{"formula": "a-SiO2 on monolayer MoS2", "case": "Mo atom (bonded to 5 S at 2.35 to 2.39 Å; 4.1 Å from the defect's centre; 3.0 Å into the monolayer MoS2 from the other interface) at an S vacancy with added 2 F (charge -1; spin moment 1 μB; 0.7 Å into the monolayer MoS2 from the interface) in a stack", "xc": "r²SCAN ΔSCF on HSE06+D3(BJ) geometries", "remark": "atoms' shifts narrowly missed their lab check; one small model of the interface; the mean of any spin-split line; includes a wider rearrangement of the stack; atoms move off their sites", "Mo 3d binding-energy shift relative to the defect-free monolayer MoS2 mean line [eV]": -0.74}